compound	theory	remark	result
asymmetric 64° (-1 -3 5)/(-2 0 1) bicrystal boundary in NiSi (MnP prototype)	DFT-r2SCAN	not checked against measurements	grain boundary formation energy 1.19 J m⁻²
Σ29 (423)[11-2] symmetric tilt grain boundary in CsCl-type RhAl	DFT-r2SCAN	not checked against measurements	grain boundary formation energy 1.609 J m⁻²; interfacial excess volume per unit area 0.40 Å
(10-11) twin in WC-type TaN	RPBE	not checked against measurements	σGB (grain boundary energy) 1.386 J m⁻²
the Σ11 (77-1)/(-5-57)[1-10] asymmetric tilt grain boundary in diamond-cubic Ge	DFT-PBEsol	not checked against measurements; a lower structure may exist; may depend on the cell's size	σGB (grain boundary energy) 0.452 J m⁻²
[1-100] symmetric tilt grain boundary with (22-41) boundary plane in hcp Zr	RPBE	the same calculation in r2SCAN missed its lab check; may depend on the cell's size; the boundary is a wide layer	σGB (grain boundary energy) 0.532 J m⁻²
C11b MoSi2 (212) twin boundary	RPBE	not checked against measurements	σGB (grain boundary energy) 1.877 J m⁻²
Σ7 (41-50) twin boundary in WC-type MoP	DFT-PBEsol	not checked against measurements	σGB (grain boundary energy) 1.160 J m⁻²
Σ27 (115)[1-10] symmetric tilt grain boundary in fcc Cu	DFT-r2SCAN	this method missed its lab check; may depend on the cell's size	grain boundary formation energy 0.767 J m⁻²; interfacial excess volume per unit area 0.10 Å
Σ5 (430)/(100)[001] asymmetric tilt grain boundary in bcc Mo	RPBE	the same calculation in r2SCAN missed its lab check	σGB (grain boundary energy) 1.932 J m⁻²
Σ85 (920)[001] symmetric tilt grain boundary in fcc Rh	DFT-PBEsol	the same calculation in r2SCAN missed its lab check	σGB (grain boundary energy) 1.825 J m⁻²
Σ27 (115)[1-10] symmetric tilt grain boundary in fcc Al	RPBE	the same calculation in r2SCAN missed its lab check	σGB (grain boundary energy) 0.413 J m⁻²
Σ29 (730)[001] symmetric tilt grain boundary in bcc Ta	DFT-r2SCAN	this method missed its lab check	grain boundary formation energy 1.633 J m⁻²; interfacial excess volume per unit area 0.24 Å
the asymmetric 67° grain boundary (1 -2 0)/(-1 -4 2) in MnP-type RhSi	DFT-r2SCAN	not checked against measurements	grain boundary formation energy 0.97 J m⁻²
(10-12)[1-210] STGB in hcp Ti	DFT-r2SCAN	this method missed its lab check	grain boundary formation energy 0.379 J m⁻²; interfacial excess volume per unit area -0.05 Å
Σ13 (510)[001] STGB in CsCl-type IrAl	RPBE	not checked against measurements	σGB (grain boundary energy) 1.108 J m⁻²
Σ = 3 (552)/(112)[1-10] asymmetrical tilt boundary in CsCl-type RuAl	DFT-PBEsol	not checked against measurements	σGB (grain boundary energy) 1.613 J m⁻²
Σ37 (743)[-111] symmetric tilt grain boundary in bcc W	RPBE	the same calculation in r2SCAN missed its lab check; may depend on the cell's size	σGB (grain boundary energy) 1.816 J m⁻²
Σ13 (320)[001] symmetric tilt grain boundary in diamond-cubic Si	DFT-PBEsol	not checked against measurements	σGB (grain boundary energy) 0.550 J m⁻²
hcp Ru (32-51) twin boundary	DFT-r2SCAN	this method missed its lab check	grain boundary formation energy 2.02 J m⁻²; interfacial excess volume per unit area 0.28 Å
the (-111) twin boundary in monoclinic ZrO2	DFT-HSE06	not checked against measurements; may depend on the cell's size	σGB (grain boundary energy) 0.904 J m⁻²
Σ61 (954)[-111] symmetric tilt grain boundary in fcc Ir	DFT-r2SCAN	this method missed its lab check	grain boundary formation energy 1.529 J m⁻²; interfacial excess volume per unit area 0.29 Å
the Σ43 (335)[1-10] symmetric tilt grain boundary in rock-salt HfN	DFT-r2SCAN	not checked against measurements	grain boundary formation energy 1.84 J m⁻²; interfacial excess volume per unit area 0.76 Å
Σ11 (441)/(-2-25)[1-10] asymmetric tilt grain boundary in rock-salt TiN	RPBE	not checked against measurements	σGB (grain boundary energy) 2.152 J m⁻²
asymmetric 48° grain boundary (0 -1 0)/(3 -2 0) in δ-Ni2Si	RPBE	not checked against measurements; may depend on the cell's size	grain boundary formation energy 0.81 J m⁻²
the Σ3 (110) twist grain boundary in diamond-cubic C	DFT-PBEsol	not checked against measurements	σGB (grain boundary energy) 4.129 J m⁻²
(411) twin boundary in rutile SnO2	DFT-HSE06	not checked against measurements; a lower structure may exist	σGB (grain boundary energy) 1.791 J m⁻²
(31-42) twin boundary in hcp Hf	DFT-PBEsol	the same calculation in r2SCAN missed its lab check; may depend on the cell's size; the boundary is a wide layer	σGB (grain boundary energy) 0.861 J m⁻²
Σ9 (114)[1-10] symmetric tilt grain boundary in fluorite CoSi2	DFT-PBEsol	not checked against measurements; may include another fault beside the boundary; a lower structure may exist	σGB (grain boundary energy) 1.201 J m⁻²
Σ21 (541)[-111] symmetric tilt grain boundary in bcc Nb	DFT-PBEsol	the same calculation in r2SCAN missed its lab check; may depend on the cell's size	σGB (grain boundary energy) 0.995 J m⁻²
Σ5 (310)[001] symmetric tilt grain boundary in θ-CuAl2	RPBE	not checked against measurements	σGB (grain boundary energy) 0.250 J m⁻²
the Σ3 (552)/(112)[1-10] asymmetric tilt grain boundary in CsCl-type NiAl	RPBE	not checked against measurements; a lower structure may exist	σGB (grain boundary energy) 0.688 J m⁻²
Σ51 (551)[1-10] symmetric tilt grain boundary in rock-salt TaC	DFT-PBEsol	not checked against measurements	σGB (grain boundary energy) 1.950 J m⁻²